Relaxed structures from a DFT study of these cases:
- an O vacancy with added 2 H near the interface of Al2O3 on GaN(0001)
- an O vacancy near the interface of Al2O3 on GaN(0001)

They can include metastable forms and reference structures, such as a clean host or a free molecule. Learned potentials proposed many of the starting structures, and made any amorphous part.

A periodic cell (Al52Ga75H6N75O78, charge +4), relaxed in HSE06:
286
Lattice="11.4785 0 0 -0.4415 11.47 0 -0.3313 -0.3754 23.6772" pbc="T T T"
N 7.855 5.5 0.035
N 0.804 10.082 0.027
N 8.737 2.458 0.116
N 2.524 4.01 0.105
N 10.953 4.79 0.142
N 6.954 8.554 0.149
N 6.54 0.17 0.238
N 0.34 1.687 0.194
N 4.751 6.275 0.152
N 3.903 9.359 0.198
N 1.683 7.06 0.258
N 10.045 7.833 0.286
N 9.162 10.885 0.289
Ga 5.165 1.485 0.679
Ga 2.159 2.192 0.709
Ga 7.357 3.739 0.679
Ga 10.475 3.003 0.771
Ga 4.315 4.477 0.755
Ga 1.222 5.247 0.821
Ga 9.571 6.007 0.805
Ga 6.552 6.751 0.773
Ga 3.477 7.565 0.827
Ga 0.342 8.354 0.832
Ga 5.67 9.83 0.837
Ga 2.544 10.628 0.751
Ga 10.973 11.336 0.795
Ga 8.303 0.73 0.851
Ga 8.683 9.082 0.882
N 5.185 1.442 2.665
N 2.114 2.198 2.676
N 10.502 2.968 2.72
N 7.394 3.728 2.677
N 4.309 4.493 2.718
N 6.524 6.783 2.734
N 2.542 10.618 2.712
N 10.956 11.369 2.736
N 8.288 0.687 2.778
N 1.226 5.263 2.758
N 9.605 6.013 2.753
N 3.436 7.557 2.765
N 0.353 8.326 2.77
N 8.718 9.086 2.803
N 5.644 9.85 2.771
Ga 3.433 0.933 3.334
Ga 0.353 1.693 3.345
Ga 5.64 3.213 3.325
Ga 2.55 3.972 3.35
Ga 6.508 0.183 3.356
Ga 8.727 2.481 3.356
Ga 10.936 4.744 3.372
Ga 7.836 5.496 3.354
Ga 4.761 6.271 3.361
Ga 1.671 7.042 3.393
Ga 10.054 7.8 3.375
Ga 6.955 8.562 3.396
Ga 3.866 9.351 3.369
Ga 0.793 10.109 3.39
Ga 9.18 10.878 3.382
N 6.514 0.171 5.313
N 3.424 0.927 5.302
N 0.346 1.684 5.309
N 8.739 2.461 5.32
N 5.639 3.214 5.299
N 2.541 3.973 5.318
N 10.937 4.739 5.332
N 7.842 5.509 5.318
N 4.754 6.283 5.336
N 10.054 7.8 5.333
N 6.963 8.575 5.348
N 3.86 9.343 5.338
N 0.781 10.1 5.341
N 9.184 10.868 5.339
N 1.663 7.036 5.359
Ga 8.288 0.67 5.926
Ga 5.184 1.434 5.929
Ga 2.1 2.19 5.946
Ga 10.508 2.952 5.949
Ga 7.406 3.724 5.925
Ga 4.311 4.484 5.908
Ga 9.611 6.015 5.936
Ga 6.531 6.788 5.937
Ga 3.427 7.558 5.945
Ga 5.636 9.859 5.927
Ga 2.536 10.625 5.948
Ga 11.386 -0.089 5.966
Ga 1.217 5.241 5.95
Ga 0.33 8.32 5.953
Ga 8.74 9.083 5.951
N -0.078 -0.102 7.938
N 8.291 0.651 7.889
N 5.175 1.426 7.899
N 2.094 2.191 7.922
N 10.522 2.937 7.926
N 7.414 3.72 7.893
N 4.309 4.49 7.882
N 1.206 5.233 7.942
N 9.611 6.009 7.902
N 6.536 6.803 7.917
N 0.321 8.311 7.923
N 8.748 9.077 7.922
N 5.63 9.863 7.893
N 2.522 10.625 7.919
N 3.416 7.561 7.965
Ga 4.777 6.262 8.44
Ga 6.525 0.174 8.509
Ga 3.409 0.93 8.548
Ga 8.746 2.425 8.486
Ga 5.64 3.209 8.46
Ga 2.555 3.96 8.513
Ga 10.896 4.728 8.544
Ga 7.857 5.505 8.501
Ga 1.612 7.027 8.483
Ga 6.97 8.616 8.496
Ga 3.867 9.395 8.479
Ga 9.19 10.87 8.533
Ga 0.352 1.661 8.594
Ga 10.045 7.777 8.551
Ga 0.777 10.076 8.574
N 8.756 2.42 10.435
N 5.64 3.226 10.421
N 6.504 0.186 10.475
N 3.395 0.929 10.536
N 2.585 3.968 10.495
N 10.87 4.73 10.543
N 7.82 5.51 10.486
N 4.769 6.304 10.476
N 1.639 7.01 10.53
N 10.046 7.74 10.527
N 6.963 8.66 10.475
N 3.838 9.379 10.495
N 9.211 10.872 10.492
N 0.362 1.631 10.625
N 0.791 10.008 10.559
Ga 3.412 7.576 10.664
Ga 6.548 6.854 10.95
Ga 5.18 1.461 11.017
Ga 7.427 3.688 10.953
Ga 4.357 4.502 11.022
Ga 1.204 5.194 10.989
Ga 8.292 0.65 11.138
Ga 10.48 2.911 11.092
Ga 8.771 9.109 11.051
Ga 5.608 9.906 11.101
Ga 2.117 2.219 11.216
Ga 9.537 6.001 11.238
Ga 0.303 8.242 11.211
Ga 2.501 10.625 11.178
Ga -0.527 11.275 11.225
H 8.31 0.612 12.684
O 7.406 3.322 12.796
O 1.12 5.074 12.844
O 6.663 7.325 12.817
O 5.021 1.657 12.923
O 4.751 4.552 12.896
O 9.035 8.985 12.904
O 5.14 10.037 12.945
O -0.294 10.73 13.046
O 1.908 2.555 13.094
O 10.427 2.996 13.055
O 9.042 6.115 13.125
O 2.513 10.94 13.076
O 0.194 7.886 13.153
H 6.053 6.76 13.381
Al 5.794 3.165 13.555
Al 8.255 7.656 13.689
Al 4.547 0.072 13.768
Al 8.796 2.88 13.831
Al 0.485 3.632 13.773
Al 0.746 6.397 13.944
Al 10.558 9.238 13.997
Al 5.309 8.69 14.068
Al 3.885 5.523 14.165
Al 1.059 11.146 14.193
O 4.815 6.982 14.287
O 8.688 1.347 14.737
Al 2.739 2.565 14.685
O -0.359 5.206 14.799
O 2.339 6.271 14.787
Al 9.287 5.705 14.918
O 6.908 8.653 14.944
H 3.178 8.987 14.932
O 5.675 0.28 15.091
O 3.315 0.946 15.095
O 3.886 3.962 15.101
O 8.84 4.014 15.133
O 9.578 7.621 15.081
O 0.489 0.798 15.174
O 6.499 2.95 15.18
O 4.029 9.356 15.209
O 0.766 9.665 15.181
O 9.485 10.262 15.166
Al 10.187 0.517 15.351
O 1.239 3.204 15.408
Al 7.094 1.147 15.608
O 7.354 5.959 15.606
Al 8.056 9.686 15.98
Al 7.374 4.191 16.293
Al 6.721 7.413 16.337
Al 4.617 0.878 16.519
Al -0.261 5.001 16.618
Al 2.247 6.503 16.581
O 7.367 11.126 16.605
Al 0.588 1.972 16.69
O 10.333 1.405 16.839
Al 4.306 4.043 16.854
O 9.614 5.794 16.873
O 0.569 6.476 16.894
O 2.452 8.222 16.87
Al 0.933 9.247 16.884
Al 9.727 7.574 17.065
O 8.064 8.306 17.107
Al 3.962 9.138 17.067
O 6.236 1.476 17.202
O 3.837 2.399 17.247
O 5.307 7.912 17.299
O 5.906 4.546 17.407
O 3.178 5.3 17.444
O 10.748 8.982 17.404
O -0.106 3.518 17.518
O 4.006 10.844 17.512
O 8.484 3.797 17.737
Al 9.604 2.479 18.034
Al 7.212 0.406 18.118
O 1.547 1.404 18.094
O 1.558 9.927 18.45
Al 9.036 5.331 18.693
O 8.533 1.238 18.795
O 9.722 7.2 18.919
Al 3.282 2.341 18.959
Al 5.098 7.636 19.11
O 3.773 8.853 19.148
Al 10.281 9.371 19.119
Al 1.543 0.025 19.241
O 2.112 3.701 19.302
Al 5.888 4.626 19.286
O 8.686 10.153 19.342
O 5.937 10.836 19.263
O -0.618 11.064 19.311
Al 0.301 3.507 19.434
O 10.702 4.978 19.391
Al 2.904 5.336 19.422
O 4.634 6 19.443
O 1.671 6.671 19.418
Al 4.13 10.745 19.414
O 10.603 2.206 19.52
O 3.39 0.647 19.622
Al 1.923 8.476 19.596
Al 9.881 0.539 19.719
O 4.771 3.272 19.652
O 7.54 5.211 19.7
Al -0.203 6.674 19.795
O 6.529 8.126 19.895
Al 7.132 9.723 19.893
O 0.111 8.515 20.028
O 1.585 -0.266 21.14
O 6.726 2.115 21.332
O 0.542 3.681 21.313
O 3.029 5.147 21.306
O 3.971 10.605 21.289
O 9.319 0.637 21.429
O 2.073 8.681 21.39
O 5.801 4.777 21.488
O 10.766 6.325 21.525
O 3.394 2.306 21.57
Al 5.228 2.937 21.597
O 8.968 3.868 21.584
O 7.254 9.76 21.646
Al 3.156 0.476 21.701
Al 7.609 5.134 21.678
O 8.017 6.93 21.714
O 4.82 7.667 21.665
O 10.04 9.269 21.716
Al 0.488 9.605 21.767
Al 8.336 2.144 21.912
Al 2.231 3.659 21.912
Al 6.639 8.079 21.905
Al 10.602 4.536 21.956
Al 4.474 5.907 21.974
Al 3.659 9.013 22.046
Al 9.627 7.534 22.143
Al 8.78 10.483 22.156
H 6.253 -0.237 22.897
H -0.014 1.29 22.853
H 1.349 6.697 22.917
N 3.099 0.509 23.655
N 5.26 2.871 23.653

A periodic cell (Al52Ga75H6N75O78, charge +3, net moment 1 μB), relaxed in HSE06:
286
Lattice="11.4785 0 0 -0.4415 11.47 0 -0.3313 -0.3754 23.6772" pbc="T T T"
N 7.854 5.504 0.036
N 0.796 10.091 0.03
N 8.734 2.462 0.117
N 2.521 4.013 0.098
N 10.95 4.794 0.139
N 6.95 8.559 0.148
N 6.535 0.176 0.238
N 0.336 1.692 0.198
N 4.746 6.276 0.156
N 3.895 9.367 0.196
N 1.678 7.066 0.254
N 10.04 7.838 0.284
N 9.156 10.89 0.29
Ga 5.16 1.49 0.68
Ga 2.155 2.198 0.713
Ga 7.353 3.744 0.681
Ga 10.471 3.01 0.774
Ga 4.311 4.479 0.756
Ga 1.219 5.251 0.817
Ga 9.569 6.012 0.807
Ga 6.55 6.756 0.773
Ga 3.473 7.572 0.826
Ga 0.338 8.361 0.832
Ga 5.664 9.834 0.834
Ga 2.539 10.635 0.752
Ga 10.967 11.342 0.802
Ga 8.297 0.734 0.856
Ga 8.678 9.086 0.884
N 5.182 1.446 2.668
N 2.113 2.203 2.679
N 10.5 2.973 2.723
N 7.392 3.733 2.679
N 4.306 4.495 2.717
N 6.525 6.789 2.733
N 2.538 10.625 2.711
N 10.953 11.374 2.742
N 8.285 0.692 2.782
N 1.225 5.266 2.753
N 9.606 6.018 2.755
N 3.434 7.562 2.76
N 0.35 8.333 2.767
N 8.716 9.09 2.806
N 5.644 9.855 2.768
Ga 3.431 0.937 3.343
Ga 5.637 3.218 3.331
Ga 6.504 0.186 3.364
Ga 0.352 1.698 3.353
Ga 8.725 2.486 3.363
Ga 2.548 3.978 3.358
Ga 10.938 4.75 3.38
Ga 7.834 5.502 3.359
Ga 4.76 6.275 3.36
Ga 1.668 7.046 3.392
Ga 10.054 7.806 3.383
Ga 6.952 8.568 3.403
Ga 3.864 9.357 3.369
Ga 0.793 10.113 3.399
Ga 9.178 10.882 3.389
N 6.512 0.174 5.32
N 3.424 0.93 5.309
N 0.348 1.689 5.315
N 8.74 2.466 5.325
N 5.638 3.219 5.301
N 2.541 3.98 5.324
N 10.942 4.745 5.338
N 7.842 5.515 5.322
N 4.755 6.286 5.324
N 1.66 7.039 5.345
N 10.058 7.805 5.339
N 3.861 9.351 5.326
N 0.784 10.102 5.347
N 9.184 10.873 5.343
N 6.96 8.58 5.354
Ga 8.287 0.673 5.934
Ga 5.184 1.44 5.94
Ga 7.404 3.729 5.932
Ga 4.312 4.495 5.92
Ga 9.613 6.02 5.944
Ga 6.523 6.792 5.949
Ga 3.426 7.564 5.941
Ga 5.627 9.861 5.945
Ga 11.39 -0.087 5.973
Ga 2.103 2.197 5.958
Ga 10.511 2.959 5.958
Ga 1.223 5.255 5.972
Ga 0.34 8.318 5.97
Ga 8.74 9.086 5.959
Ga 2.543 10.623 5.966
N -0.074 -0.099 7.942
N 8.291 0.654 7.894
N 5.177 1.437 7.907
N 2.101 2.195 7.933
N 10.528 2.945 7.932
N 7.414 3.724 7.898
N 4.312 4.503 7.886
N 9.613 6.013 7.905
N 6.528 6.807 7.924
N 3.418 7.566 7.906
N 0.339 8.308 7.935
N 8.751 9.079 7.927
N 5.619 9.862 7.909
N 2.533 10.618 7.932
N 1.219 5.25 7.958
Ga 6.521 0.175 8.516
Ga 8.749 2.432 8.491
Ga 5.636 3.224 8.475
Ga 2.564 3.969 8.528
Ga 7.854 5.511 8.502
Ga 4.742 6.295 8.474
Ga 1.665 7.049 8.546
Ga 6.968 8.62 8.501
Ga 3.854 9.347 8.535
Ga 9.193 10.873 8.538
Ga 3.415 0.924 8.559
Ga 0.358 1.664 8.601
Ga 10.909 4.741 8.553
Ga 10.06 7.78 8.555
Ga 0.784 10.076 8.584
N 8.763 2.427 10.436
N 5.643 3.237 10.441
N 6.508 0.197 10.481
N 3.401 0.929 10.545
N 2.602 3.973 10.513
N 10.878 4.739 10.55
N 7.824 5.516 10.487
N 4.758 6.316 10.451
N 1.672 7.023 10.543
N 10.054 7.747 10.526
N 6.966 8.662 10.487
N 3.833 9.353 10.507
N 9.213 10.875 10.493
N 0.367 1.632 10.627
N 0.791 10.015 10.566
Ga 6.526 6.853 10.901
Ga 5.182 1.47 11.029
Ga 7.436 3.694 10.962
Ga 4.373 4.538 11.04
Ga 1.222 5.217 10.993
Ga 8.775 9.108 11.048
Ga 8.296 0.655 11.139
Ga 10.49 2.92 11.091
Ga 3.439 7.566 11.141
Ga 5.59 9.911 11.09
Ga 2.125 2.222 11.218
Ga 9.539 6.013 11.237
Ga 0.322 8.234 11.209
Ga 2.515 10.611 11.178
Ga -0.525 11.273 11.232
H 8.33 0.632 12.684
O 7.431 3.317 12.805
O 1.126 5.067 12.843
O 6.55 7.285 12.833
O 5.022 1.676 12.939
O 4.868 4.653 12.928
O 9.02 8.978 12.895
O 5.167 10.03 12.939
O 1.916 2.553 13.094
O 10.443 2.986 13.051
O 8.991 6.126 13.112
O -0.314 10.715 13.056
O 2.508 10.941 13.084
O 0.189 7.878 13.154
H 6.247 6.486 13.301
Al 5.818 3.179 13.568
Al 8.23 7.673 13.705
Al 4.558 0.048 13.767
Al 8.82 2.855 13.835
Al 0.495 3.638 13.769
Al 0.799 6.406 13.931
Al 5.304 8.58 13.971
Al 10.536 9.209 14.011
Al 3.991 5.588 14.226
Al 1.042 11.126 14.191
O 8.693 1.325 14.745
Al 2.754 2.569 14.675
O -0.338 5.229 14.784
O 2.409 6.31 14.766
O 5.043 6.9 14.805
O 6.919 8.662 14.844
H 3.146 9.001 14.825
Al 9.292 5.703 14.9
O 5.676 0.275 15.093
O 3.321 0.952 15.103
O 3.911 3.961 15.083
O 8.905 3.986 15.137
O 9.58 7.625 15.066
O 4.012 9.328 15.111
O 0.481 0.78 15.18
O 6.53 2.944 15.187
O 0.746 9.646 15.186
O 9.454 10.232 15.185
Al 10.178 0.481 15.37
O 1.248 3.199 15.404
O 7.428 5.919 15.536
Al 7.098 1.131 15.611
Al 7.993 9.64 15.968
Al 6.502 7.309 16.131
Al 7.415 4.19 16.272
Al 4.612 0.877 16.511
Al -0.247 5.01 16.603
Al 2.294 6.506 16.566
O 7.352 11.103 16.609
Al 0.586 1.969 16.678
O 10.333 1.392 16.847
Al 4.328 4.042 16.839
O 9.636 5.798 16.872
O 0.627 6.449 16.888
O 2.453 8.23 16.865
Al 0.901 9.203 16.883
O 7.932 8.219 17.032
Al 3.958 9.15 16.967
Al 9.611 7.578 17.052
O 6.231 1.466 17.203
O 3.845 2.405 17.246
O 5.274 7.963 17.301
O 5.926 4.577 17.381
O 3.202 5.294 17.442
O 10.705 8.946 17.396
O -0.113 3.518 17.508
O 3.989 10.829 17.488
O 8.486 3.8 17.736
Al 9.607 2.482 18.026
Al 7.207 0.394 18.115
O 1.543 1.408 18.091
O 1.523 9.913 18.442
Al 9.032 5.338 18.686
O 8.527 1.238 18.787
O 9.68 7.192 18.921
Al 3.281 2.343 18.951
Al 5.082 7.663 19.079
Al 10.268 9.367 19.106
Al 1.532 0.02 19.226
O 3.745 8.858 19.206
O 2.11 3.704 19.299
Al 5.888 4.647 19.266
O 8.671 10.142 19.326
O 5.922 10.832 19.26
O -0.632 11.061 19.305
Al 0.299 3.509 19.422
O 10.696 4.977 19.392
Al 2.908 5.341 19.413
O 4.636 6.018 19.437
O 1.664 6.669 19.427
Al 4.112 10.723 19.403
O 10.599 2.208 19.517
O 3.386 0.641 19.606
O 4.774 3.289 19.641
Al 1.915 8.474 19.601
Al 9.873 0.543 19.712
O 7.539 5.203 19.705
Al -0.22 6.675 19.783
O 6.5 8.128 19.913
Al 7.118 9.716 19.887
O 0.091 8.508 20.019
O 1.575 -0.259 21.132
O 6.723 2.118 21.333
O 0.54 3.682 21.308
O 3.031 5.147 21.302
O 3.96 10.613 21.296
O 9.313 0.638 21.425
O 2.047 8.686 21.402
O 5.796 4.784 21.495
O 10.755 6.327 21.521
O 3.394 2.308 21.557
Al 5.228 2.948 21.588
O 8.965 3.868 21.587
O 7.251 9.763 21.643
Al 3.151 0.478 21.695
Al 7.604 5.137 21.672
O 8.008 6.934 21.715
O 4.807 7.669 21.692
O 10.035 9.275 21.719
Al 0.476 9.615 21.77
Al 8.332 2.147 21.912
Al 2.229 3.661 21.903
Al 10.599 4.539 21.949
Al 6.626 8.082 21.9
Al 4.47 5.912 21.977
Al 3.644 9.016 22.039
Al 9.619 7.537 22.14
Al 8.772 10.486 22.157
H 6.247 -0.23 22.897
H -0.018 1.295 22.857
H 1.343 6.705 22.914
N 3.093 0.517 23.653
N 5.256 2.875 23.652

A periodic cell (Al52Ga75H6N75O78, charge +2), relaxed in HSE06:
286
Lattice="11.4785 0 0 -0.4415 11.47 0 -0.3313 -0.3754 23.6772" pbc="T T T"
N 7.858 5.504 0.04
N 0.798 10.097 0.044
N 8.738 2.462 0.121
N 2.523 4.011 0.09
N 10.956 4.791 0.138
N 6.538 0.177 0.244
N 0.337 1.694 0.206
N 4.75 6.273 0.168
N 6.959 8.561 0.155
N 3.901 9.369 0.194
N 1.683 7.068 0.26
N 10.047 7.838 0.284
N 9.159 10.896 0.287
Ga 5.162 1.491 0.684
Ga 2.158 2.2 0.715
Ga 7.353 3.745 0.683
Ga 10.473 3.012 0.782
Ga 4.313 4.476 0.756
Ga 1.226 5.25 0.814
Ga 9.574 6.012 0.805
Ga 6.555 6.758 0.777
Ga 3.48 7.577 0.827
Ga 0.341 8.364 0.837
Ga 5.667 9.834 0.836
Ga 2.546 10.635 0.756
Ga 10.967 11.345 0.81
Ga 8.299 0.735 0.859
Ga 8.684 9.089 0.885
N 5.183 1.448 2.675
N 2.111 2.207 2.685
N 10.498 2.977 2.732
N 7.393 3.736 2.685
N 4.305 4.497 2.721
N 6.527 6.793 2.74
N 2.539 10.628 2.719
N 8.284 0.696 2.787
N 1.226 5.268 2.754
N 9.607 6.022 2.757
N 3.436 7.568 2.765
N 0.35 8.336 2.772
N 8.718 9.096 2.81
N 5.645 9.86 2.773
N 10.95 11.379 2.751
Ga 5.636 3.221 3.337
Ga 6.504 0.19 3.373
Ga 3.431 0.941 3.35
Ga 0.351 1.703 3.363
Ga 8.722 2.488 3.375
Ga 2.547 3.981 3.365
Ga 10.938 4.755 3.386
Ga 7.836 5.505 3.366
Ga 4.761 6.278 3.364
Ga 1.669 7.05 3.394
Ga 10.054 7.809 3.39
Ga 6.952 8.574 3.411
Ga 3.867 9.362 3.378
Ga 0.793 10.116 3.405
Ga 9.174 10.888 3.401
N 6.509 0.183 5.33
N 3.421 0.937 5.316
N 0.343 1.695 5.325
N 8.732 2.469 5.338
N 5.636 3.224 5.306
N 2.537 3.985 5.33
N 10.938 4.751 5.343
N 7.84 5.519 5.328
N 4.754 6.292 5.327
N 1.657 7.044 5.346
N 10.054 7.811 5.346
N 3.863 9.36 5.336
N 6.957 8.591 5.364
N 0.78 10.107 5.352
N 9.174 10.882 5.356
Ga 7.398 3.735 5.95
Ga 4.311 4.499 5.927
Ga 3.423 7.57 5.945
Ga 11.383 -0.084 5.983
Ga 8.277 0.68 5.966
Ga 5.181 1.448 5.954
Ga 2.1 2.202 5.972
Ga 10.502 2.966 5.97
Ga 1.219 5.262 5.981
Ga 9.609 6.025 5.957
Ga 6.523 6.799 5.956
Ga 0.338 8.322 5.981
Ga 8.738 9.093 5.973
Ga 5.626 9.875 5.968
Ga 2.538 10.63 5.975
N -0.088 -0.099 7.944
N 8.271 0.665 7.934
N 5.168 1.451 7.917
N 2.093 2.2 7.945
N 10.51 2.955 7.938
N 7.401 3.732 7.913
N 4.311 4.51 7.886
N 9.607 6.018 7.917
N 6.53 6.818 7.926
N 3.411 7.576 7.903
N 0.336 8.309 7.942
N 8.751 9.089 7.937
N 5.619 9.889 7.936
N 2.525 10.627 7.935
N 1.212 5.259 7.963
Ga 8.735 2.447 8.527
Ga 5.624 3.23 8.509
Ga 2.563 3.982 8.532
Ga 7.848 5.517 8.523
Ga 4.741 6.305 8.471
Ga 6.968 8.632 8.512
Ga 3.848 9.357 8.542
Ga 6.494 0.208 8.585
Ga 3.416 0.928 8.576
Ga 0.336 1.666 8.599
Ga 10.905 4.746 8.57
Ga 1.664 7.055 8.566
Ga 10.058 7.786 8.572
Ga 0.776 10.081 8.595
Ga 9.183 10.882 8.568
N 4.756 6.339 10.42
N 8.742 2.449 10.473
N 5.621 3.251 10.467
N 2.605 3.986 10.507
N 7.817 5.522 10.506
N 10.055 7.75 10.537
N 6.971 8.677 10.49
N 3.833 9.359 10.497
N 9.197 10.886 10.522
N 6.448 0.258 10.576
N 3.389 0.922 10.553
N 0.328 1.628 10.596
N 10.878 4.744 10.563
N 1.684 7.026 10.563
N 0.783 10.014 10.566
Ga 6.519 6.869 10.9
Ga 7.404 3.704 11.019
Ga 1.222 5.216 11.013
Ga 2.094 2.214 11.144
Ga 10.481 2.925 11.124
Ga 4.374 4.572 11.057
Ga 3.455 7.581 11.123
Ga 8.778 9.113 11.08
Ga 5.589 9.922 11.089
Ga 8.276 0.674 11.178
Ga 5.09 1.546 11.202
Ga 0.325 8.234 11.237
Ga 2.512 10.602 11.185
Ga 9.539 6.016 11.256
Ga -0.525 11.272 11.264
H 8.349 0.655 12.719
O 6.544 7.223 12.845
H 3.704 7.495 12.762
O 7.357 3.334 12.86
O 4.942 4.903 12.901
O 1.167 5.017 12.86
O 9.046 8.954 12.915
O 5.239 9.89 12.92
O 4.61 2.148 13.044
O 1.842 2.418 12.978
O 10.444 2.99 13.074
O 9.017 6.11 13.135
O -0.269 10.699 13.066
O 2.53 10.794 13.076
H 6.26 6.354 13.186
O 0.21 7.836 13.159
Al 5.722 3.375 13.707
Al 8.245 7.651 13.732
Al 0.582 3.541 13.777
Al 8.796 2.873 13.854
Al 0.827 6.365 13.942
Al 5.316 8.451 13.986
Al 10.581 9.211 14.05
Al 4.069 10.877 14.023
Al 4.017 5.645 14.249
Al 3.013 2.374 14.332
Al 1.102 11.123 14.253
O 8.68 1.334 14.758
O -0.28 5.212 14.834
O 2.429 6.276 14.78
O 6.974 8.598 14.829
O 5.599 0.441 14.948
Al 9.348 5.698 14.925
O 5.073 6.875 14.94
O 4.1 3.945 14.99
O 3.175 0.724 15.124
O 0.46 0.781 15.147
O 9.616 7.619 15.09
O 4.202 9.4 15.051
O 6.585 2.984 15.235
O 8.938 3.996 15.156
O 0.695 9.626 15.208
O 9.453 10.248 15.191
O 1.503 3.099 15.287
Al 10.185 0.502 15.365
Al 7.058 1.156 15.571
O 7.477 5.925 15.581
Al 7.995 9.628 15.939
Al 6.523 7.303 16.166
Al 7.453 4.208 16.292
Al 4.563 0.846 16.478
O 7.274 11.069 16.543
Al 0.706 2.001 16.588
Al -0.186 5.084 16.648
Al 2.347 6.534 16.559
O 10.392 1.465 16.807
Al 4.35 4.022 16.785
Al 4.029 9.164 16.766
O 9.677 5.808 16.899
O 0.666 6.557 16.883
O 2.534 8.245 16.866
Al 0.931 9.135 16.883
Al 9.619 7.591 17.065
O 7.949 8.239 17.052
O 6.191 1.423 17.174
O 3.857 2.391 17.202
O 5.297 8 17.33
O 5.936 4.572 17.387
O 3.214 5.269 17.41
O 10.718 8.944 17.418
O 0.062 3.565 17.451
O 3.997 10.789 17.465
O 8.518 3.807 17.75
Al 9.591 2.453 17.992
Al 7.18 0.353 18.066
O 1.576 1.412 18.085
O 1.526 9.884 18.455
O 8.53 1.186 18.716
Al 9.055 5.339 18.698
Al 3.284 2.321 18.905
O 9.683 7.181 18.945
Al 5.067 7.683 19.084
Al 10.296 9.378 19.111
Al 1.554 0.009 19.207
Al 5.89 4.649 19.249
O 5.926 10.809 19.249
O 2.145 3.691 19.316
O 8.691 10.135 19.349
O -0.618 11.076 19.305
Al 0.33 3.495 19.366
O 10.736 4.973 19.36
Al 2.926 5.332 19.407
O 4.641 6.022 19.428
O 1.676 6.66 19.436
O 3.741 8.845 19.354
Al 4.111 10.686 19.386
O 10.585 2.226 19.47
O 3.405 0.625 19.591
O 4.787 3.278 19.635
Al 1.93 8.469 19.63
Al 9.873 0.542 19.691
O 7.547 5.195 19.708
Al -0.206 6.672 19.788
O 6.498 8.118 19.929
Al 7.128 9.703 19.883
O 0.096 8.501 20.039
O 1.589 -0.265 21.132
O 6.733 2.117 21.336
O 0.544 3.659 21.292
O 3.043 5.141 21.306
O 3.972 10.626 21.317
O 9.319 0.647 21.41
O 2.034 8.672 21.443
O 5.801 4.78 21.501
O 10.756 6.31 21.519
O 3.409 2.297 21.566
Al 5.23 2.944 21.565
O 8.973 3.864 21.587
O 7.258 9.762 21.642
Al 3.164 0.473 21.695
Al 7.608 5.135 21.665
O 8.015 6.93 21.722
O 4.82 7.658 21.724
O 10.044 9.276 21.735
Al 0.482 9.617 21.782
Al 8.339 2.149 21.916
Al 2.236 3.649 21.884
Al 10.613 4.522 21.943
Al 6.63 8.079 21.9
Al 4.477 5.906 21.987
Al 3.652 9.014 22.024
Al 9.628 7.532 22.137
Al 8.778 10.49 22.148
H 6.244 -0.229 22.902
H -0.017 1.297 22.864
H 1.351 6.714 22.919
N 3.094 0.518 23.662
N 5.261 2.874 23.657
